DFT results

PBEsol at r2SCAN's lattice gives a Te–C defect pair (Te(As)–C(As)) in AlAs (defect charge 0, Cs point symmetry) (remark: further local modes may be missing) a C–Al separation averaged over 4 neighbours of the defect's carbon atom (64-site supercell, single-k-point sampling) of 2.016 Å.